| formula | system | functional | remark | thermochemical threshold Eth(0 K) [eV] |
|---|---|---|---|---|
| gas-phase dissociative electron attachment e⁻ + tBuF → tBu + F⁻ | parent molecule: tert-butyl fluoride | ωB97M-V//ωB97X-D3(BJ) | not checked against measurements | 1.64 |
| ion-pair production in the gas phase (e + Sn(SiH3)2 → Sn(SiH3)⁺ + SiH3⁻ + e) | - | B2GP-PLYP-D3(BJ)//ωB97X-D3(BJ) | not checked against measurements | 8.08 |